Simulation summary

Al(CH3CH(CH2)CH3)3 adsorbed on Al-terminated NiAl(100) / optB88-vdW//rev-vdW-DF2 (remark: the same calculation in rev-vdW-DF2 missed its lab check on binding energies; some starts fell apart, so it may be short-lived) / harmonic free energy of adsorption at 10 Pa (200 °C): -0.48 eV / harmonic free energy of adsorption at 10 Pa (300 °C): -0.18 eV / harmonic free energy of adsorption at 10 Pa (400 °C): 0.13 eV
AlH2(Me-amd) adsorbed on Al/Cu-terminated θ-CuAl2(101), Me-amd: N,N'-dimethylacetamidinate / optB88-vdW//rev-vdW-DF2 (remark: the same calculation in rev-vdW-DF2 missed its lab check on binding energies) / harmonic free energy of adsorption at 10 Pa (200 °C): -0.05 eV / harmonic free energy of adsorption at 10 Pa (300 °C): 0.26 eV / harmonic free energy of adsorption at 10 Pa (400 °C): 0.58 eV
Ir(CH2CHCH2)(CO)3/Ir(100) adsorption system / optB88-vdW//rev-vdW-DF2 (remark: the same calculation in rev-vdW-DF2 missed its lab check on binding energies) / harmonic free energy of adsorption at 10 Pa (200 °C): -3.44 eV / harmonic free energy of adsorption at 10 Pa (300 °C): -3.12 eV / harmonic free energy of adsorption at 10 Pa (400 °C): -2.80 eV
SiF3CH3 adsorbed on Pt(111) / rev-vdW-DF2 (remark: this method missed its lab check on binding energies) / harmonic free energy of adsorption at 10 Pa (200 °C): 0.82 eV / harmonic free energy of adsorption at 10 Pa (300 °C): 1.04 eV / harmonic free energy of adsorption at 10 Pa (400 °C): 1.26 eV